r²SCAN gives Ga2Al2PAs3 (P3m1) (+2% uniaxial strain along [0001], other dimensions held) a harmonic average of the effective mass of holes over crystal directions of 0.221 m₀, a strain energy Es of 4.548 meV atom⁻¹ and a stress along the uniaxial loading direction (positive for tension) of 3.228 GPa.
PET-MAD-S 1.6+D3(BJ) (machine-learned potential) gives ordered GaTe0.375Se0.625 (P3m1, trigonal) (ε_biax = +1.5% in the (0001) plane) an atomic volume of 27.1 Å³/atom.
r²SCAN predicts that ordered Ba0.5Sr0.5AlF5 (C2, monoclinic) has a conduction-band effective mass of 0.56 m₀.
GW (G0W0@PBEsol) predicts that Al7PAs2Sb4 (R3m, rhombohedral) (at p = 4 GPa) has a calculated bandgap energy of 1.14 eV.
WC gives CaTiIrAl (P4/nmm, tetragonal) (remark: doubtful: the average over energy may be far from the value at the Fermi level itself, and can even change the other way) an average DOS within approximately ±0.2 eV of the Fermi level of 0.312 states/eV per atom.
r²SCAN gives Cu3TaS3Te (R3m, rhombohedral) (uniaxial strain ε = +2% along [1-100]) a harmonic average of the effective mass of holes over crystal directions of 0.644 m₀, a strain energy Es of 1.463 meV atom⁻¹ and a stress along the uniaxial loading direction (positive for tension) of 1.151 GPa.
SOGGA11 gives Lu4P3Bi (Pm-3m) a lowest ω_opt(Γ) (< 0 if imaginary) of 23.77 cm-1.
PBEsol gives Au2ZnSiSe4 (Pmn2_1, orthorhombic) (uniaxial strain ε = -1% along [001]) a conduction-band effective mass of 0.23 m₀.
PBEsol predicts that TiNbO4 (I-4m2) (remark: doubtful: the cells may be in different spin or electronic states, so their differences needn't come from the stated change) has an average DOS within approximately ±0.2 eV of the Fermi level of 0.634 states/eV per atom.
SevenNet-l3i5 (machine-learned potential) gives Fe3PtPdNi7 (Pmmm) (remark: without LO-TO splitting) a highest phonon wavenumber at q = 0 (without LO–TO splitting) of 291 cm-1.
SOGGA11 predicts that Mn2Pd3Au3 (Pmmm, orthorhombic) has an enthalpy of formation of -0.29 eV per atom.
rVV10 gives Ga2AlTe4 (Aem2, orthorhombic) a calculated bandgap energy of 0.00 eV.
rSCAN predicts that Mg2PdH4 (I4/mmm, tetragonal) has an average DOS within approximately ±0.2 eV of the Fermi level of 0.108 states/eV per atom.
PBEsol predicts that AgAuZnSiSe4 (I-4) has an enthalpy of formation of -0.26 eV per atom.
MACE-MPA-0+D3(BJ) (machine-learned potential) gives SOBr2 (P2_1/m, monoclinic) an enthalpy of formation of -0.74 eV per atom.
PBEsol predicts that Mg4NiRhCo2Sb4 (I222, orthorhombic) has an average DOS within approximately ±0.4 eV of the Fermi level of 0.609 states/eV per atom, a DOS spin polarization near EF of -7.77 % and a maximum site-projected spin moment of 0.826 μ_B.
HSE06 gives Zr2HgAl (P4/mmm, tetragonal) an average DOS within approximately ±0.2 eV of the Fermi level of 0.479 states/eV per atom and a Fermi velocity averaged over the Fermi surface of 6.262 10⁵ m/s.
PBEsol gives Mg2ZrCu (Cmcm, orthorhombic) an average DOS within approximately ±0.2 eV of the Fermi level of 0.766 states/eV per atom and a ΔE (vs. I4/mmm phase) of 81.58 meV atom⁻¹.
HSE06 predicts that RbSc5Te8 (C2/m, monoclinic) has a calculated bandgap energy of 1.11 eV.
LDA predicts that Mn4Co3Ni (P4/mmm, tetragonal) has a C13 of 174.3 GPa, a C33 of 309.4 GPa, a C44 of 137.7 GPa, a maximum site-projected spin moment of 2.940 μ_B, a magnetocrystalline anisotropy per atom (positive favours an easy axis over an easy plane) of -0.001 meV atom⁻¹ and a MAE density (easy axis if positive) of -0.012 MJ/m³.
PET-OMat-S (machine-learned potential) gives WZr3S4Se2Te2 (P3m1, trigonal) (remark: doubtful: it includes the strain energy of another functional's geometry) an enthalpy of formation of -0.92 eV per atom.
MACE-MPA-0 (machine-learned potential) predicts that CSi7 (P-4m2, tetragonal) (uniaxial strain ε = +1.5% along [110]) has an atomic volume of 17.6 Å³/atom.
PBEsol predicts that Ba2AsVN4 (P4mm, tetragonal) has an atomic volume of 15.5 Å³/atom.
PBEsol predicts that MnRhZn6 (Fm-3m) has an atomic volume of 13.2 Å³/atom.
DSH predicts that CdH12TeO9 (R3) (at 3 GPa) has a calculated smallest direct gap of 7.857 eV.
EAM (force field) gives CoPd4Ni2Cu (P4mm, tetragonal) an atomic volume of 13.2 Å³/atom.
PBEsol predicts that CeLi2Au3 (P4/mmm, tetragonal) has a lowest ω_opt(Γ) (< 0 if imaginary) of 55.75 cm-1.
PBEsol gives yttrium orthotantalate (YTaO4) (P2_1, monoclinic) a bulk modulus K of 168 GPa.
PBEsol+SOC gives Fe2In3 (P-3m1, trigonal) (ε_biax = -1% in the (0001) plane) a total magnetic moment per atom of 0.83 μB/atom.
MACE-MPA-0 (machine-learned potential) predicts that Ta8Ru3Cu5 (P4mm, tetragonal) has an enthalpy of formation of -0.07 eV per atom.
r2SCAN+rVV10 predicts that Hf4Mn (I4/m) (on the lattice of Ta4Mn) has a calculated bandgap energy of 0.00 eV.
HSE06 predicts that ordered Ga0.2Al0.8P0.4Sb0.5As0.1 (C2, monoclinic) (ε_biax = -1% in the (001) plane) has a calculated bandgap energy of 1.36 eV.